Within r2SCAN on r2SCAN+rVV10 geometries, a surface N atom (bonded to 3 Al, and to Al of the adsorbate; 1.7 Å below the adsorbate-free surface's top heavy atom) beside the adsorbed product of the step N-AlEt2* + N2H4 → N-AlEt(NHNH2)* + C2H6 (earlier: AlEt3 monomer binds at N-H and loses Et as C2H6) on AlN(10-10), with one NH2 on each top Al and one H on each top N (coverage 1.08 per nm²) (remark: the product may have lower forms) is found to have a Bader atomic charge q(N) in the electronic ground state of -2.40 e and a q_Bader(N) with the core hole (hole charge included) of -1.77 e.
Within r2SCAN on r2SCAN+rVV10 geometries, an N atom (in C8H25N4Zr; bonded to H, 2 C and Zr) of reacted Zr(NMe2)4 (turned into C8H25N4Zr (with H from the slab, on O)) on Al2O3 (amorphous, 7.2 surface OH per nm²) (θ = 0.45 nm⁻²) (remark: one small patch, and a learned potential made the glass; the surface is metastable, as it has a lower form; other products may be lower) is found to have a Bader atomic charge q(N) in the electronic ground state of -1.22 e, a q_Bader(N) with the core hole (hole charge included) of -1.23 e and a Bader electron gain ΔN of the adsorbate in response to core ionization (overestimates the transferred charge) of 0.07.